Computed values

r2SCAN+rVV10 gives the reaction Ta-O + NH3 → Ta-NH2 + H-O of one molecule with one Ta-O bond in a-Ta2O5 (reacted configuration for one typical 2.02 Å bond, starting first shell of attacked Ta: 6 O, of departing O: 2 Ta, starting angle at O 167°) (remark: a learned potential made the glass; other bonds change too; the attacked bond doesn't fully break) a distance from the attacked Ta to the leaving O of 2.24 Å, a distance from the attacked Ta to the molecule's N of 2.21 Å, a distance from the molecule's N to the transferred H of 3.03 Å and a distance from the leaving O to the transferred H of 0.98 Å.